Computed values

PBEsol on HSE06 geometries gives the point defect O_i in polar orthorhombic HfO2 [Pca2_1] (charge +1, spin 1/2, about C1 symmetry, nucleus: O with 3 Hf at 2.04 to 2.17 Å, 2.43 Å from the atom with the most spin) (remark: this charge is never the stable one; the electron may be partly the host's own) an a_iso(¹⁷O) of -4.22 MHz, an A_dip(¹⁷O) (A∥ = A_iso + 2A_dip) of -12.0 MHz, a ¹⁷O NQCC of 1.01 MHz and a net unpaired spin inside the atomic Voronoi polyhedron of 0.076 electrons.